First-principles data

At the rev-vdW-DF2 level, 1T-titanium(IV) selenide in P-3m1, trigonal shows a formation energy of -1.15 eV/atom.
According to r²SCAN+rVV10, Va_O^{0} (site 4 of 6) in monoclinic MgZn2O3 in Cm, monoclinic (36-atom host supercell, chemical potentials taken from the elemental phases) has a formation energy of 4.25 eV.
At the rigid-ion Morse (force field) level, a (100)-oriented surface of tetragonal ordered Sn0.5Ge0.5O2 in I-4m2, tetragonal (thickness t = 7.8 Å) shows a surface energy of 1.72 J/m2.
At the DFT-PBEsol level, F_i^{0} in cubic tungstia (W-rich limit, 32-atom supercell) (remark: doubtful: it includes the strain energy of another functional's geometry) shows a formation energy of 0.73 eV.